## AgZn2AlSe4 (I-42m, #121)
r2SCAN shifted to the HSE06 gap results
zero-frequency electronic refractive index: 2.46
clamped-ion dielectric permittivity ε(∞): 6.03
refractive index at 589 nm: 2.65
long-wavelength refractive-index anisotropy: 0.017
optical birefringence at 589 nm: 0.009
threshold energy for direct absorption of 1 per micrometer: 2.32 eV

## Sc2OI3 (C2/m, #12)
r2SCAN+rVV10 shifted to the HSE06 gap results
zero-frequency electronic refractive index: 2.50
clamped-ion dielectric permittivity ε(∞): 6.24
refractive index at 589 nm: 2.79
long-wavelength refractive-index anisotropy: 0.111
optical birefringence at 589 nm: 1.661
threshold energy for direct absorption of 1 per micrometer: 1.27 eV

## RbPHS3 (C2/m, #12)
r²SCAN results
hull distance: 0.0 meV/atom
E_coh: 3.25 eV/atom
mass density: 2.49 g/cm^3

## Sc2Ru3Al (Cmmm, #65)
r²SCAN results
L* (CIELAB colour): 67
color coordinate a*: 7
CIELAB b* (+ yellow, − blue): -5
chroma C*: 9

## Cs2BaThSe4 (P2/m, #10)
HSE results
theoretical minimum direct band gap: 2.61 eV
theoretical E_g (with SOC): 2.54 eV
theoretical min. direct gap (incl. SOC): 2.54 eV

## Bi3GaO6 (Cmc21, #36)
r²SCAN results
mass density: 8.56 g/cm^3

## Sc3TiTa3N8 (R-3m, #166)
r²SCAN results
remark: metallic, and in good metals electrons carry most of the heat
Pugh's ductility index (B/G): 1.40
v_l: 7.73 km s⁻¹
transverse elastic wave velocity v_t: 4.68 km s⁻¹
v_m: 5.17 km s⁻¹
Θ_D: 688 K
minimum phonon thermal conductivity: 1.9 W/mK

## ordered Hg0.5Zn0.5S (Pmc21, #26)
r²SCAN results
mean net atomic charge of Hg from Bader analysis: 0.60 e
mean net atomic charge of Zn from Bader analysis: 0.97 e
mean net atomic charge of S from Bader analysis: -0.79 e

## CsAgSnCl6 (P312)
r2SCAN+rVV10 results
conduction-band effective mass: 1.70 m_0

## Tl5PaSe5 (C2/m, #12)
r2SCAN+rVV10 results
mean net atomic charge of Tl from Bader analysis: 0.52 e
mean net atomic charge of Pa from Bader analysis: 2.13 e
mean net atomic charge of Se from Bader analysis: -0.94 e

## CaLaCuGaO5 (Cm, #8)
r²SCAN results
effective mass of holes normal to the (100) plane: 0.28 m_0
effective mass of holes in the c direction: 0.92 m_0

## RbLiUBr6 (P-31c, #163)
r2SCAN+U results
conduction-band effective mass: 26.00 m_0

## FeIr3Al4 (I4/mmm, #139)
r²SCAN results
interband ε_2 at 3 eV: 12
interband ε_2 at 5 eV: 7.4

## Sc3ZrRu4 (R-3m, #166)
r²SCAN results
compression modulus: 163 GPa

## AgNi2AuO4 (P-6m2, #187)
r2SCAN+U results
wavelength of the dip in reflectivity: 520 nm
R at the reflectance dip: 15 %

## Ca2Pt3Al9 (Cmcm, #63)
r²SCAN results
occupation n_5d per Pt atom: 9.0
occupied Pt 5d band center relative to the Fermi level: -4.60 eV
occupation n_3p per Al atom: 2.3
occupied Al 3p band center relative to the Fermi level: -3.74 eV

## Ba2BiTeO6 (Fm-3m)
r²SCAN results
enthalpy of formation: -1.99 eV/atom

## Ba3PdAs2 (Pnma)
r2SCAN+rVV10 results
effective mass of electrons along the crystallographic b axis: 0.43 m_0
electron effective mass along c: 0.45 m_0
m_e* along a: 1.4 m_0

## Sr2LaIr (P3m1)
r²SCAN results
average Bader volume per Sr atom: 42.6 Å3
average Bader volume per La atom: 37.5 Å3
average Bader volume per Ir atom: 41.5 Å3

## Na2LiMoCl6 (R3, #146)
r2SCAN+U results
magnetization M: 0.30 μB/atom

## ScCo2Sn (P63/mmc)
r²SCAN results
closest Co–Co contact distance: 2.25 Å
Co–Sn nearest-neighbor distance: 2.63 Å
Sc–Co nearest-neighbor distance: 2.65 Å

## beta-ZrNiH (Cmcm, #63)
r²SCAN results
real part ε_1 of the complex permittivity for 633 nm light: -1.7
imaginary part of the dielectric function at 633 nm: 22

## LiNd2Si2 (P4/mbm, #127)
r²SCAN results
total mag. moment w/o 4f contribution: 0.86 μB per formula unit
magnetization excluding 4f moments: 0.083 T
percent spin polarization at the Fermi level excluding 4f moments: -32

## CeIn2GaI6 (R3)
r2SCAN+U shifted to the HSE06 gap results
zero-frequency electronic refractive index: 2.09
clamped-ion dielectric permittivity ε(∞): 4.37
refractive index at 589 nm: 2.18
long-wavelength refractive-index anisotropy: 0.034
optical birefringence at 589 nm: 0.041
V_d: 16